Computed values

* MgSc₂Ge₂ (space group P4/mbm), neutral magnesium monovacancy, 30-site supercell: r²SCAN DOS near E_F (about ±0.4 eV) 0.406 states/eV per atom
* CsLiI₂ (space group Immm): r²SCAN formation energy from the elements -1.7 eV per atom
* Ca3Bi2Sb (space group P-31m), neutral Sb interstitial, 36-atom cell: HSE06 calculated gap between the highest occupied and lowest unoccupied levels 0.000 eV
* alpha-quartz GeO2 (space group P3121), Ir substituting for Ge, 1 in 9: HLE16 net spin magnetization integrated over the cell 1.001 μ_B, largest on-site spin moment 0.651 μ_B
* Li₂HgSiSe₄ (space group I4̄2m): SevenNet-0 (machine-learned potential) G_VRH 11.39 GPa, Young's modulus E in the Hill approximation 30.16 GPa, single-crystal elastic constant C11 42.90 GPa, single-crystal elastic constant C12 27.07 GPa, single-crystal elastic constant C13 22.28 GPa, single-crystal elastic constant C33 32.70 GPa
* CoPdNi₃ (space group Cm), (010) facet, t_film = 3.8 Å: PBEsol surface formation energy 2.4 J/m2
* W2IrCo (space group P4/mmm), Ni substituting for Co, 1 in 8: HSE06 substitution energy E_sub -0.6 eV
* In₃Se₄ (space group C2/m): PET-OMat-S (machine-learned potential) formation energy from the elements -0.5 eV per atom